| Formula | Symmetry | Case | Theory | Remark | Result | measured |
|---|---|---|---|---|---|---|
| Nb6TaC7 | R-3m, #166 | uniaxial strain ε = +3% along [11-20] | GGA-PBE | - | density of states within about 0.4 eV of the Fermi level 0.377 states/eV per atom; energy relative to the unstrained cell 13.79 meV/atom; uniaxial stress, positive in tension 12.98 GPa | - |
| H2SeO3 | P1, #1 | - | r²SCAN+D3(BJ) | - | calculated smallest direct gap 5.061 eV | - |
| InCuSTe | I2_12_12_1, #24 | - | PET-OMat-S (machine-learned potential) | - | shear modulus (Hill average) 19.66 GPa; Young's modulus (Hill average) 52.31 GPa | - |
| Hg3ZnTe4 | P-4m2 | +1.2% biaxial strain in the (001) plane | LDA | - | calculated band gap 0.00 eV | - |
| Sn2K2O3 | I2_13, #199 | (111)-plane biaxial strain: +0.8% | GGA-PBEsol | - | lattice constant a 8.350 Å; density 4.149 g/cm³; mean distance to the nearest neighbour 2.286 Å; shortest distance from K to its first shell of neighbours 2.827 Å; longest distance from K to its first shell of neighbours 2.985 Å; strain normal to the (111) plane -0.381 % | unstrained Sn2K2O3 (rhombohedral, R-3m): density = 3.98 g/cm³ |
| tetragonal rutile SnO2 | - | +3% biaxial strain in (001), no Poisson relaxation | PET-MAD-S 1.6 (machine-learned potential) | without LO-TO splitting | highest zone-center phonon 691 cm-1 | unstrained SnO2 (rutile, P42/mnm): highest zone-centre phonon = 776 cm⁻¹ (single crystal, B2g, Raman) |
| matlockite-type BaFCl | - | (001)-plane biaxial strain: +0.8% | WC | - | calculated smallest direct gap 5.357 eV | - |
| Pt7VSi5Ge3 | Pm, #6 | - | PET-OMat-S (machine-learned potential) | - | volume 15.7 Å³/atom | - |